Ca on Hf's site next to Ti on Hf's site in monoclinic HfO2 (P21/c) (charge -1, spin 1/2, about C1 symmetry, nucleus: Ca with 7 O at 2.19 to 2.53 Å, part of the defect, 4.51 Å from the atom with the most spin) was studied in HSE (remark: this charge is never the stable one; the isotropic part lacks core polarization), where its principal ⁴³Ca hyperfine coupling smallest in magnitude equals -2.80 MHz, its ⁴³Ca hyperfine tensor eigenvalue of intermediate absolute value equals -2.80 MHz and its largest principal ⁴³Ca hyperfine interaction constant by absolute value equals -5.43 MHz.